Q: What does HSE06 give for the (102) surface of LaAgOS (P4/nmm) (ending in AgO over S, from the bulk band edges)?
A: The ionisation energy is 5.17 eV.

Q: What does r2SCAN give for a (11-20)-oriented ordered Mg0.5Hg0.5S surface (P3m1) (MgHgS2 termination above MgHgS2, from the bulk band edges)?
A: The ionisation energy is 5.91 eV.

Task: estimate the HSE06 result for a (001)-oriented SrCaSi surface (Pnma) (Sr termination above Si, from the bulk band edges).
Answer: ionisation energy 2.57 eV

Q: What does HSE06 give for the (130) surface of HfSe3 (Cmcm) (ending in Se over Se (out of HfSe), Hf (out of HfSe), Se and Se, from the bulk band edges)?
A: The ionisation energy is 5.43 eV.

Task: estimate the HSE06 result for a (10-1)-oriented Ca2Bi2O2S3 surface (C2/m) (Ca termination above O, from the bulk band edges).
Answer: ionisation energy 4.66 eV

Q: What does HSE06 give for a (010)-oriented Rb2ZnH4 surface (Pnma) (H termination above Rb2ZnH2, from the bulk band edges)?
A: The ionisation energy is 5.67 eV.

Task: estimate the HSE06 result for the (120) surface of Nb9O21(PO4) (I-4) (O termination above O, O, O and O, from the bulk band edges).
Answer: ionisation energy 9.05 eV

Task: estimate the HSE06 result for a (110)-oriented ordered AgGaTe0.5Se1.5 surface (C2) (Ag termination above Se, from the bulk band edges).
Answer: ionisation energy 5.50 eV

Q: What does r2SCAN+rVV10 give for the (010) surface of C6H5K2NaO7 (P-1) (ending in K over 2 O, from the bulk band edges)?
A: The ionisation energy is 4.91 eV.

Q: What does HSE06 give for a (10-11)-oriented BaIrSbO6 surface (P312) (2 O termination above Sb, from the bulk band edges)?
A: The ionisation energy is 6.43 eV.

Q: What does HSE06 give for the (101) surface of AgAlTeS (I212121) (ending in Te over Al, from the bulk band edges)?
A: The ionisation energy is 5.95 eV.

Q: What does r2SCAN+rVV10 give for the (10-17) surface of yttrium(III) iodide (YI3) (R-3) (I termination above I and Y, from the bulk band edges)?
A: The ionisation energy is 6.62 eV.

Task: estimate the HSE06 result for a (010)-oriented ordered Mg0.125Zn0.875O surface (Cm) (Zn4O4 termination above MgZn3O4, from the bulk band edges).
Answer: ionisation energy 7.14 eV

Task: estimate the r2SCAN result for the (10-12) surface of BaSr2O3 (P-3m1) (ending in BaSr2O3 over BaSr2O3, from the bulk band edges).
Answer: ionisation energy 3.82 eV

Q: What does r2SCAN give for a (101)-oriented Ti3Pt4Bi2Sb2 surface (I-42m) (half a layer of Bi termination above Pt, from the bulk band edges)?
A: The ionisation energy is 4.52 eV.

Q: What does r2SCAN give for a (100)-oriented BaSc2Si3O10 surface (P2_1/m) (2 O termination above O, from the bulk band edges)?
A: The ionisation energy is 6.88 eV.

Task: estimate the r2SCAN result for a (001)-oriented IrP3O9 surface (P-1) (half a layer of Ir termination above O, from the bulk band edges).
Answer: ionisation energy 6.84 eV

Task: estimate the HSE06 result for a (001)-oriented CaTi2O4-type magnesium chromite surface (MgO termination above O, from the bulk band edges).
Answer: ionisation energy 7.04 eV

Q: What does HSE06 give for a (001)-oriented Ba2InSn surface (P2_1/m) (Ba termination above In, from the bulk band edges)?
A: The ionisation energy is 1.89 eV.

Q: What does HSE06 give for the (011) surface of RbV3O8 (P21/m) (ending in O over O and O, from the bulk band edges)?
A: The ionisation energy is 8.43 eV.

Q: What does r2SCAN+U give for the (110) surface of BaNiPdO4 (Imma) (ending in half a plane of Ba over 2 O, from the bulk band edges)?
A: The ionisation energy is 3.41 eV.

Task: estimate the HSE06 result for the (01-12) surface of magnesium cyanamide (MgCN2) (R-3m) (N termination above MgC, from the bulk band edges).
Answer: ionisation energy 6.15 eV

Task: estimate the r2SCAN result for a (10-1)-oriented Ba2Cu2Cd2S5 surface (C2/m) (Cd termination above S, from the bulk band edges).
Answer: ionisation energy 4.61 eV

Q: What does HSE06 give for a (001)-oriented ordered Mg0.4Cd0.6Se surface (I-4m2) (half a layer of Cd termination above Se, Mg, Se, Cd, Se and Mg, from the bulk band edges)?
A: The ionisation energy is 6.24 eV.

Task: estimate the HSE06 result for the (001) surface of Ca2B6O11 (P21/c) (ending in BO (out of BO2) over B, O (out of BO2), O, BO, BO, CaO2, 2 O, BO, Ca, BO, BO, Ca, BO, 2 O, CaO2, BO, BO, O and BO2, from the bulk band edges).
Answer: ionisation energy 8.66 eV

Q: What does HSE06 give for a (0001)-oriented Sr2CuAgAs2 surface (P-6m2) (half a layer of Sr termination above CuAs, from the bulk band edges) (remark: The ionisation energy lies outside the usual range, so it may be wrong)?
A: The ionisation energy is 1.42 eV.

Task: estimate the r2SCAN+rVV10 result for a (01-15)-oriented ordered Sn0.125Ge0.875Te surface (R3m) (Sn termination above 3 Ge, from the bulk band edges).
Answer: ionisation energy 4.35 eV

Task: estimate the HSE06 result for a (010)-oriented CdZn2Te3 surface (Cc) (CdZnTe termination above Te, from the bulk band edges).
Answer: ionisation energy 5.66 eV

Q: What does HSE06 give for a (001)-oriented SrRh2O4 surface (Pmmn) (half a layer of O termination above half a layer of Rh, Sr, half a layer of O and 4 O, from the bulk band edges)?
A: The ionisation energy is 6.69 eV.

Task: estimate the r2SCAN result for a (1-10)-oriented MoSb2O6 surface (P-1) (O termination above MoSb2, O and 2 O, from the bulk band edges).
Answer: ionisation energy 6.53 eV

Task: estimate the HSE06 result for the (011) surface of Ba4MgSi2N6 (Fddd) (ending in Ba over Ba and N, from the bulk band edges).
Answer: ionisation energy 2.20 eV

Task: estimate the r2SCAN+U result for a (10-11)-oriented 6H-perovskite Ba3NiRu2O9 surface (BaO termination above half a layer of Ni and BaO, from the bulk band edges).
Answer: ionisation energy 3.76 eV